First-principles data

At the r2SCAN level, CaGa (space group No. 221) shows a plasmonic quality −ε1/ε2 at 555 nm of 1.21, a reflectance at 555 nm of 69 %, a transmittance of daylight through a film 10 nm thick of 41 %, a contrast of the reflectance between polarisations at 555 nm of 0 points and a ratio of the second-greatest to the greatest of the three principal plasma energies of 1.